DFT results

NiSi thermal ALD on Ni/Si-terminated NiSi(111) using Ni(allyl)Cp followed by SiH2Cl2, doses: 10 Pa for 2 s then 100 Pa for 10 s, with 5 s purges by a mean-field microkinetic model on optB88-vdW//rev-vdW-DF2 (worse than guessing on published processes) (remark: this model missed its lab check; the model has no sink for the precursor's carbon, so any that stays limits growth; no growth of NiSi, with solid C favoured; that may be false, as this functional puts deposition too far uphill; not yet steady) → net growth per cycle (GPC) of Ni at 100 °C 0.00 atoms/nm², net growth per cycle (GPC) of Si at 100 °C 0.00 atoms/nm², net growth per cycle (GPC) of Ni at 200 °C 0.016 atoms/nm², net growth per cycle (GPC) of Si at 200 °C 0.0052 atoms/nm², net growth per cycle (GPC) of Ni at 300 °C 0.00 atoms/nm², net growth per cycle (GPC) of Si at 300 °C 0.00 atoms/nm²
thermal ALD of Ni2Si on Ni-terminated δ-Ni2Si(100) (axes b < a < c) from Ni(EtCp)2, then SiHCl3, then H2, doses: 10 Pa for 2 s then 100 Pa for 10 s then 100 Pa for 10 s, with 5 s purges by a mean-field microkinetic model on r²SCAN+rVV10//rev-vdW-DF2 (worse than guessing on published processes) (remark: this model missed its lab check; growth from the precursor alone may be false; the model has no sink for the precursor's carbon, so any that stays limits growth; no growth of Ni2Si, with solid SiC favoured; that may be false, as this functional puts deposition too far uphill; not yet steady) → net growth per cycle (GPC) of Ni at 200 °C 0.11 atoms/nm², net growth per cycle (GPC) of Si at 200 °C 0.10 atoms/nm²
plasma-free, thermal ALD of NiSi2 on its own Si-terminated (111) face, dosing nickelocene before SiH3Cl, doses: 10 Pa for 2 s then 100 Pa for 10 s, with 5 s purges by a mean-field microkinetic model on r²SCAN+rVV10//rev-vdW-DF2 (worse than guessing on published processes) (remark: this model missed its lab check; growth from the precursor alone may be false; the model has no sink for the precursor's carbon, so any that stays limits growth; some by-products' volatility is assumed; saturation is unsure, as dense layers rebuild the surface; no growth of NiSi2, with solid SiC favoured; that may be false, as this functional puts deposition too far uphill) → net growth per cycle (GPC) of Ni at 200 °C 0.00 atoms/nm², net growth per cycle (GPC) of Si at 200 °C 0.00 atoms/nm²